Formula & System & Theory & Remark & ¹⁷O quadrupolar coupling constant C_Q [MHz] \\
\hline
low-density amorphous InGaZnO$_4$ (5.24 g/cm³) & O atom (bonded to 2 Ga and 1 Zn; 2.80 Å from the defect) at an O vacancy holding one H (charge +1; as H on metal; the missing O was bonded to 2 In and 1 Ga; nearest metals Ga at 1.8 Å, In at 2.3 Å, In at 2.4 Å, Ga at 3.3 Å and In at 3.4 Å) & HSE06 on r2SCAN geometries & such values missed their lab check; a learned potential made the glass & 5.61 \\